[DFT-HSE06] Ge1 S1 Se1 Sn1 (space group Pmmn, orthorhombic), (100) face, 6.0 Å film: calculated band gap = 0.00 eV
[DFT-HSE06] PbHg4Se5 (lead mercury selenide) (space group Imm2, orthorhombic), (100) face, 8.8 Å film: calculated band gap = 1.54 eV